Computed values

r2SCAN+rVV10 gives triclinic SiClF₂ in P1̄ a theoretical density of 2.22 g/cm3 and an atomisation energy per atom of 4.53 eV per atom. r²SCAN predicts that orthorhombic Nb₂VSiC in Cmcm has a theoretical density of 6.78 g/cm3, a ΔE vs. competing phases of 50 meV/atom, an atomisation energy per atom of 6.62 eV per atom and a DOS at E_F of 0.47 per eV per atom. optB86b-vdW predicts that NbBO4 in I41/amd has a theoretical density of 5.19 g/cm3 and a ΔE vs. competing phases of -68 meV/atom. As measured, it has a density of 5.27 g/cm³ (zircon type, X-ray density). r2SCAN+rVV10 predicts that orthorhombic RbAuS in Cmcm has a theoretical density of 6.04 g/cm3, a ΔE vs. competing phases of -29 meV/atom and an atomisation energy per atom of 3.43 eV per atom.